Computed values

## Ca1 Co2 Ni2 (103) [I4/mmm]
r2SCAN results
surface energy: 1.3 J/m2

## Mo2 O7 Sr1 (110) [C2/c]
r2SCAN results
surface energy: 0.1 J/m2

## Sc2Ni6Ga [C2/m]
r2SCAN results
energy of formation: -0.4 eV/atom

## La3 Mn4 Sn4 Sr1 [Pm]
r2SCAN+DMFT at 600 K with a fixed double counting, paramagnetic, from the conductivity under 0.5 eV results
plasma energy of the conductivity under 0.5 eV by DMFT: 2.51 eV